Hf3ZrO8 in I-42m, +2% biaxial strain in the (001) plane by PET-OMAD-S (machine-learned potential) → elastic strain energy 14.85 meV atom⁻¹, average in-plane normal stress (+ tensile, − compressive) 10.64 GPa
monoclinic S₈Sn₂TaZr in P2/m, at the lattice parameters of ZrTaSn₂Se₈ by MS-B86bl → DOS within ~0.4 eV of E_F 0.219 states/eV per atom
CaTiSiGeO7 in P1, on the lattice of CaZrSiGeO7 by DD-PBE0 → calculated smallest direct gap 5.178 eV
orthorhombic Hf₃NiO in Cmcm by WC (remark: doubtful: it includes the strain energy of another functional's geometry) → formation energy from the elements -1.39 eV atom⁻¹
tetragonal AgIr₆Ni in P4/mmm by optB88-vdW → volume per atom 14.6 Å³ per atom
Rb2Na3Br5 in C2/m, +1% uniaxial strain along [001], other dimensions held by rSCAN → calculated band-gap energy 4.58 eV
RaMn2Bi2 in I4/mmm by PBEsol (remark: not the ground state) → unit-cell edge length a 4.615 Å, lattice parameter c 13.37 Å, density ρ 8.793 g/cm³, ⟨d_NN⟩ 2.964 Å
rhombohedral AlO₆SbZn₂ in R3 by MACE-MPA-0 (machine-learned potential) (remark: without LO-TO splitting) → ω_max(Γ) 690 cm^-1
TiNiSi-type GePtTi, shear strain of +1.5% between the [001] and [100] directions by LDA (remark: doubtful: the average over energy may be far from the value at the Fermi level itself, and can even change the other way) → DOS within ~0.4 eV of E_F 0.484 states/eV per atom
rhombohedral ordered ScGa₀.₅Al₁.₅ in R3̄m by r2SCAN → bulk modulus B 95 GPa
rhombohedral F₁₂MnSnTl₄ in R3̄m by PBEsol+U → magnetization M 0.17 μ_B/atom
tetragonal Hf₄InPt₄Sb₂Tl in I4̄ by r2SCAN (remark: doubtful) → electron effective mass m* 0.75 m0